First-principles data

| Formula | Space group | Functional | Result |
|---|---|---|---|
| Na2MgCrH6 | P4/mmm, tetragonal | DFT (r2SCAN) | electron occupation of the 3d subshell per chromium atom 4.9; mean energy of the filled chromium 3d states measured from the Fermi level -3.06 eV; electron occupation of the 1s subshell per hydrogen atom 1.5; mean energy of the filled hydrogen 1s states measured from the Fermi level -5.37 eV |
| PuSn2I6 | C2/m, monoclinic | r2SCAN+rVV10 | electron occupation of the 6d subshell per plutonium atom 1.6; electron occupation of the 5f subshell per plutonium atom 5.9; mean energy of the filled plutonium 5f states measured from the Fermi level -0.50 eV; electron occupation of the 5s subshell per tin atom 2.0; mean energy of the filled tin 5s states measured from the Fermi level -7.67 eV; electron occupation of the 5p subshell per tin atom 1.7 |
| RbBiO2 | C2/c, monoclinic | DFT (r2SCAN) | electron occupation of the 2p subshell per oxygen atom 5.1; band center ε_2p − E_VBM of occupied O states -1.92 eV |
| Ba4GeO | C2/c, monoclinic | DFT (r2SCAN) | electron occupation of the 2p subshell per oxygen atom 5.3; mean energy of the filled oxygen 2p states measured from the Fermi level -3.82 eV |
| KAgY2F8 | Pmmm | DFT (r2SCAN) | electron occupation of the 3p subshell per potassium atom 6.0; band center ε_3p − E_VBM of occupied K states -10.94 eV; electron occupation of the 4d subshell per silver atom 10; band center ε_4d − E_VBM of occupied Ag states -0.42 eV; electron occupation of the 4d subshell per yttrium atom 0.9; band center ε_4d − E_VBM of occupied Y states -4.34 eV |
| C16H8Fe3N2O9S2 | P-1, triclinic | r2SCAN+rVV10 | electron occupation of the 2p subshell per nitrogen atom 3.2; band center ε_2p − E_VBM of occupied N states -6.19 eV; electron occupation of the 1s subshell per hydrogen atom 0.6; band center ε_1s − E_VBM of occupied H states -6.14 eV; electron occupation of the 3d subshell per iron atom 6.8; band center ε_3d − E_VBM of occupied Fe states -2.26 eV |
| AgCuIn2Se4 | I-42m, tetragonal | r2SCAN+rVV10 | electron occupation of the 4d subshell per silver atom 9.8; mean energy of the filled silver 4d states measured from the Fermi level -3.65 eV; electron occupation of the 3d subshell per copper atom 9.8; mean energy of the filled copper 3d states measured from the Fermi level -1.71 eV; electron occupation of the 5s subshell per indium atom 1.0; mean energy of the filled indium 5s states measured from the Fermi level -6.58 eV |
| CoNi2AuAl4 | R-3m, rhombohedral | DFT (r2SCAN) | electron occupation of the 3d subshell per cobalt atom 8.0; mean energy of the filled cobalt 3d states measured from the Fermi level -2.32 eV; electron occupation of the 3d subshell per nickel atom 9.0; mean energy of the filled nickel 3d states measured from the Fermi level -2.40 eV; electron occupation of the 5d subshell per gold atom 9.5; mean energy of the filled gold 5d states measured from the Fermi level -6.64 eV |
| Mg3MoN3 | Cmcm | DFT (r2SCAN) | electron occupation of the 4d subshell per molybdenum atom 4.6; band center ε_4d − E_VBM of occupied Mo states -3.63 eV; electron occupation of the 2p subshell per nitrogen atom 4.6; band center ε_2p − E_VBM of occupied N states -3.98 eV |
| ThSi2-type yttrium disilicide | I41/amd, tetragonal | DFT (r2SCAN) | electron occupation of the 4d subshell per yttrium atom 2.3; mean energy of the filled yttrium 4d states measured from the Fermi level -3.07 eV; electron occupation of the 3p subshell per silicon atom 2.9; mean energy of the filled silicon 3p states measured from the Fermi level -4.45 eV |
| C3H16N2O8P2 | C2/c, monoclinic | r2SCAN+rVV10 | electron occupation of the 2p subshell per carbon atom 3.0; band center ε_2p − E_VBM of occupied C states -4.21 eV; electron occupation of the 1s subshell per hydrogen atom 0.5; band center ε_1s − E_VBM of occupied H states -5.73 eV; electron occupation of the 3p subshell per phosphorus atom 1.1; band center ε_3p − E_VBM of occupied P states -4.96 eV |
| Zr4SnC2Bi | P-6m2 | DFT (r2SCAN) | electron occupation of the 2p subshell per carbon atom 3.3; mean energy of the filled carbon 2p states measured from the Fermi level -3.53 eV; electron occupation of the 6s subshell per bismuth atom 1.7; mean energy of the filled bismuth 6s states measured from the Fermi level -11.73 eV; electron occupation of the 6p subshell per bismuth atom 3.4; mean energy of the filled bismuth 6p states measured from the Fermi level -3.61 eV |
| CdZnSeS | R3m, rhombohedral | DFT (r2SCAN) | electron occupation of the 3p subshell per sulfur atom 5.2; band center ε_3p − E_VBM of occupied S states -2.95 eV |
| CsTl2UCl6 | R3, rhombohedral | r2SCAN+U | electron occupation of the 5p subshell per cesium atom 6.0; band center ε_5p − E_VBM of occupied Cs states -9.01 eV; electron occupation of the 6s subshell per thallium atom 2.0; band center ε_6s − E_VBM of occupied Tl states -5.30 eV; electron occupation of the 6p subshell per thallium atom 0.7; electron occupation of the 6d subshell per uranium atom 1.6 |
| Pb4AlSb3O13 | R3m, rhombohedral | DFT (r2SCAN) | electron occupation of the 6s subshell per lead atom 1.8; band center ε_6s − E_VBM of occupied Pb states -5.48 eV; electron occupation of the 6p subshell per lead atom 1.0; band center ε_6p − E_VBM of occupied Pb states -3.20 eV; electron occupation of the 3p subshell per aluminum atom 0.7; band center ε_3p − E_VBM of occupied Al states -3.92 eV |
| Tl4N2Br5 | C2/m, monoclinic | r2SCAN+rVV10 | electron occupation of the 4p subshell per bromine atom 5.3; mean energy of the filled bromine 4p states measured from the Fermi level -1.98 eV |
| Ta3Ir4Al | P4/mmm, tetragonal | DFT (r2SCAN) | electron occupation of the 5d subshell per tantalum atom 3.9; mean energy of the filled tantalum 5d states measured from the Fermi level -2.97 eV; electron occupation of the 5d subshell per iridium atom 8.0; mean energy of the filled iridium 5d states measured from the Fermi level -3.44 eV; electron occupation of the 3p subshell per aluminum atom 2.3; mean energy of the filled aluminum 3p states measured from the Fermi level -4.83 eV |
| Pd4GeP | Pnma, orthorhombic | DFT (r2SCAN) | electron occupation of the 4d subshell per palladium atom 9.2; mean energy of the filled palladium 4d states measured from the Fermi level -3.80 eV; electron occupation of the 4s subshell per germanium atom 1.4; mean energy of the filled germanium 4s states measured from the Fermi level -9.68 eV; electron occupation of the 4p subshell per germanium atom 2.7; mean energy of the filled germanium 4p states measured from the Fermi level -4.50 eV |
| CsCd2F6 | P-31m | DFT (r2SCAN) | electron occupation of the 5p subshell per cesium atom 6.0; mean energy of the filled cesium 5p states measured from the Fermi level -4.43 eV; electron occupation of the 4d subshell per cadmium atom 9.8; mean energy of the filled cadmium 4d states measured from the Fermi level -5.27 eV; electron occupation of the 2p subshell per fluorine atom 5.7; mean energy of the filled fluorine 2p states measured from the Fermi level -1.67 eV |
| Sr2ScUO6 | P21/c, monoclinic | r2SCAN+U | electron occupation of the 2p subshell per oxygen atom 4.9; band center ε_2p − E_VBM of occupied O states -2.92 eV |
| Rb3InV2O8 | P-3m1, trigonal | DFT (r2SCAN) | electron occupation of the 4p subshell per rubidium atom 6.0; band center ε_4p − E_VBM of occupied Rb states -8.60 eV; electron occupation of the 5s subshell per indium atom 0.5; band center ε_5s − E_VBM of occupied In states -5.13 eV; electron occupation of the 5p subshell per indium atom 0.7; band center ε_5p − E_VBM of occupied In states -3.45 eV |
| C14H15FeNO2 | P21, monoclinic | r2SCAN+rVV10 | electron occupation of the 2p subshell per carbon atom 2.8; band center ε_2p − E_VBM of occupied C states -5.45 eV; electron occupation of the 2p subshell per oxygen atom 4.5; band center ε_2p − E_VBM of occupied O states -4.62 eV |
| YBi3Mo2O12 | C2/c | DFT (r2SCAN) | electron occupation of the 4d subshell per molybdenum atom 3.4; band center ε_4d − E_VBM of occupied Mo states -4.25 eV; electron occupation of the 2p subshell per oxygen atom 4.9; band center ε_2p − E_VBM of occupied O states -2.44 eV |
| CaAgAuSn | F-43m, cubic | DFT (r2SCAN) | electron occupation of the 4d subshell per silver atom 9.9; mean energy of the filled silver 4d states measured from the Fermi level -5.19 eV; electron occupation of the 5d subshell per gold atom 9.8; mean energy of the filled gold 5d states measured from the Fermi level -4.70 eV; electron occupation of the 5s subshell per tin atom 1.7; mean energy of the filled tin 5s states measured from the Fermi level -7.44 eV |
| LiAgNpCl6 | P-31c, trigonal | r2SCAN+U | electron occupation of the 4d subshell per silver atom 9.9; band center ε_4d − E_VBM of occupied Ag states -1.34 eV; electron occupation of the 6d subshell per neptunium atom 2.1; electron occupation of the 5f subshell per neptunium atom 3.8; band center ε_5f − E_VBM of occupied Np states -1.24 eV; electron occupation of the 3p subshell per chlorine atom 5.4 |
| ScIr2Si2 | I4/mmm | DFT (r2SCAN) | electron occupation of the 3d subshell per scandium atom 1.8; mean energy of the filled scandium 3d states measured from the Fermi level -2.46 eV; electron occupation of the 5d subshell per iridium atom 8.1; mean energy of the filled iridium 5d states measured from the Fermi level -3.91 eV; electron occupation of the 3p subshell per silicon atom 2.9; mean energy of the filled silicon 3p states measured from the Fermi level -4.84 eV |
| Cr4Mn2Zn3N3 | C2/c, monoclinic | DFT (r2SCAN) | electron occupation of the 3d subshell per chromium atom 4.9; mean energy of the filled chromium 3d states measured from the Fermi level -2.67 eV; electron occupation of the 3d subshell per manganese atom 5.5; mean energy of the filled manganese 3d states measured from the Fermi level -3.23 eV; electron occupation of the 3d subshell per zinc atom 10; mean energy of the filled zinc 3d states measured from the Fermi level -7.42 eV |
| Cu2Al2TeSe3 | C2, monoclinic | DFT (r2SCAN) | electron occupation of the 3d subshell per copper atom 9.8; band center ε_3d − E_VBM of occupied Cu states -1.70 eV; electron occupation of the 3p subshell per aluminum atom 1.7; electron occupation of the 5s subshell per tellurium atom 1.7; band center ε_5s − E_VBM of occupied Te states -11.72 eV; electron occupation of the 5p subshell per tellurium atom 4.6 |
| SrRh2Ga2 | Fddd, orthorhombic | DFT (r2SCAN) | electron occupation of the 4d subshell per rhodium atom 8.5; mean energy of the filled rhodium 4d states measured from the Fermi level -2.36 eV; electron occupation of the 4s subshell per gallium atom 1.3; mean energy of the filled gallium 4s states measured from the Fermi level -6.59 eV; electron occupation of the 4p subshell per gallium atom 2.1; mean energy of the filled gallium 4p states measured from the Fermi level -2.69 eV |
| Li21Fe4O16 | C2, monoclinic | r2SCAN+U | electron occupation of the 3d subshell per iron atom 5.9; band center ε_3d − E_VBM of occupied Fe states -6.26 eV; electron occupation of the 2p subshell per oxygen atom 5.4; band center ε_2p − E_VBM of occupied O states -4.08 eV |
| C24H22Cl2CoN6O2 | P-1, triclinic | r2SCAN+rVV10 | electron occupation of the 3d subshell per cobalt atom 7.3; band center ε_3d − E_VBM of occupied Co states -1.85 eV; electron occupation of the 2p subshell per carbon atom 2.7; band center ε_2p − E_VBM of occupied C states -5.82 eV; electron occupation of the 2p subshell per oxygen atom 4.7; band center ε_2p − E_VBM of occupied O states -3.55 eV |
| ZnIn14Sn | P4/mmm | DFT (r2SCAN) | electron occupation of the 5s subshell per tin atom 1.6; mean energy of the filled tin 5s states measured from the Fermi level -6.42 eV; electron occupation of the 5p subshell per tin atom 2.3; mean energy of the filled tin 5p states measured from the Fermi level -3.18 eV |